When α-CuI2O6 is calculated with r2SCAN+U+rVV10, the magnetic moment per atom is 0.0 μB/atom.